Formula, Case, Method, Remark, Shortest bond from adsorbate Cl to surface Ga [Å], Shortest bond from adsorbate Ta to surface F [Å], Largest change in Ta-Cl bond length on adsorption [Å]
"TaCl5 adsorbed on fluorinated β-Ga2O3(010), with 2.9 terminal F and 8.7 bridging F per nm²", "coverage 0.73 per nm², intact", r²SCAN+rVV10, "the surface is metastable, as it has a lower form", 2.40, 2.01, 0.252